diamond (carbon), substitutional silicon impurity next to a substitutional magnesium impurity, charge +1, spin 1/2, about Cs symmetry, nucleus: C with 3 C at 1.52 to 1.54 Å and 1 Si at 1.82 Å, 3.0 Å from the atom with the most spin, mean of 2 alike by HSE06 (remark: probably depends on the cell's size) → principal ¹³C hyperfine value (smallest in size) -0.22 MHz, principal ¹³C hyperfine value (middle in size) -0.55 MHz, principal ¹³C hyperfine value (largest in size) 7.92 MHz, core-polarization part of the isotropic ¹³C hyperfine coupling -3.06 MHz
4H-silicon carbide, nitrogen on the carbon site next to magnesium on the silicon site, 4H polytype, charge +1, spin 1, on the hexagonal site of C and the quasi-cubic site of Si, about Cs symmetry, nucleus: C with 3 Si at 1.85 to 1.87 Å and 1 Mg at 2.13 Å, with the most spin, mean of 2 alike by HSE06 → principal ¹³C hyperfine value (smallest in size) -2.10 MHz, principal ¹³C hyperfine value (middle in size) -3.21 MHz, principal ¹³C hyperfine value (largest in size) 60.9 MHz, core-polarization part of the isotropic ¹³C hyperfine coupling -24.9 MHz